At the r2SCAN+D4 level, hafnium trisulphide (space group P21/m) shows a D_calc of 5.52 g/cc and an energy relative to the most stable decomposition products of -32 meV per atom. Experiment gives it a density of 5.7 g/cm³.

According to a fit to the RPA's screening (on r2SCAN's bands), Mg2CdSe3 (space group Cc) has a range-separation parameter μ of 1.15 Å⁻¹.

At the r²SCAN level, MnFe3Si4 (space group R3) shows a volume per atom of 11 Å^3/atom.

At the r²SCAN level, the (110) surface of TaTc (space group Pm-3m) shows a specific surface energy of 3.2 J m⁻².

According to HSE, Dy3GaO6 (space group Cmc21) has a D_calc of 8.22 g/cc and an energy relative to the most stable decomposition products of 2 meV per atom.

According to r2SCAN+rVV10, Ga2Se5 (space group I4/m) has an elastic shear modulus of 27 GPa and a Young modulus of 62 GPa.

According to Meep, on r2SCAN+rVV10 with the gap of HSE06, In3Se2S2 (space group C2/m) has a dense-line contrast of the mask of 96.2 % and a mask's best-focus shift between two pitches of 5.7 nm.

At the GGA-PBEsol level, antiperovskite La3InC shows an elastic shear modulus of 36 GPa and a Young modulus of 90 GPa.

At the HSE level, bromine mononitrate (space group P212121) shows a computed band-gap energy of 3.7 eV.

According to linear response in r2SCAN, Zr2CO (space group C2/c) has an electron-phonon coupling constant λ of 0.51.

According to HSE, TlHClF (space group Ima2) has a computed band-gap energy of 3.8 eV.

According to Boltzmann equation in the hybrid HSE06, Hg2ZnSe3 (space group Imm2) (temperature: 300) (remark: k-mesh untested) has an average lattice thermal conductivity at 300 K from the Boltzmann transport equation (HSE06) of 1.26 W/(m K), a lattice thermal conductivity along the least conductive direction at 300 K (BTE, HSE06) of 1.06 W/(m K) and an anisotropy factor κ_lat(max)/κ_lat(min) at T = 300 K from the BTE with the HSE06 hybrid functional of 1.43.

At the r²SCAN level, B1 beryllium telluride shows a magnetization M of 0.0 μB per atom.

According to perturbation theory (r2SCAN), arsenopyrite-type FeSbS has an ion-clamped dielectric constant passed to AMSET of 22.6.

According to r²SCAN, Na2VO3 (space group Pnma) has a volume per atom of 12 Å^3/atom.

At the r2SCAN+D4 level, Y2GeI2 (space group R-3m) shows an elastic shear modulus of 15 GPa and a Young modulus of 38 GPa.